Calculated properties

PBEsol+D3 run on B4N3P (space group Cm) (remark: doubtful: it includes the strain energy of another functional's geometry) finished: enthalpy of formation = -0.7 eV per atom